crystal & case & method & remark & shift of the vacuum level from the unmodified surface (against the potential deep in the slab) [eV] \\
\hline
initially bare α-MoO3(010), after replacing 5.4 O per nm² by S & 1.29 nm² cell & HSE06//r2SCAN+rVV10 & the slab may be too thin & -0.97 \\
OH-terminated a-InGaZnO4 with 6.9 HCl/nm² adsorbed (rearranged structure) & 1.16 nm² cell & r2SCAN+rVV10 & a rebuilt layer, which a real surface needn't reach; one patch of a glass that a learned potential made & 1.71 \\
diamond(111), with one H on each top C atom, after adsorbing 9.1 O per nm² & 0.88 nm² cell & RPBE//r2SCAN+rVV10 & r2SCAN+rVV10 missed its lab check on level shifts & 1.16 \\
initially bare tetragonal SrTiO3(001), TiO2-ended, after replacing 2.5 O per nm² by 2 F each & 1.21 nm² cell & RPBE//r2SCAN+rVV10 & - & 1.09 \\
OH-terminated Si(111) face (OH:Si = 1:1 in the top layer) after 2.6 OH per nm² are replaced by Cl & 1.15 nm² cell & r2SCAN+rVV10 & this method missed its lab check on level shifts & 0.67 \\
Cl-terminated Ge(111) (one Cl per top Ge) with 21.7 O per nm² adsorbed & 1.25 nm² cell & HSE06//r2SCAN+rVV10 & a rebuilt layer, which a real surface needn't reach; r2SCAN+rVV10 missed its lab check on level shifts & -0.40 \\
a-TiO2(001) (a = anatase), initially bare, with 7.0 O per nm² each replaced by 2 Br & 1.28 nm² cell & RPBE//r2SCAN+rVV10 & a rebuilt layer, which a real surface needn't reach; the starting surface has a lower form & 0.94 \\
partially Br-exchanged GaN(10-10) (6.1 NH2 per nm² replaced by Br), originally with one NH2 on each top Ga and one H on each top N & 0.99 nm² cell & HSE06//r2SCAN+rVV10 & - & 2.18 \\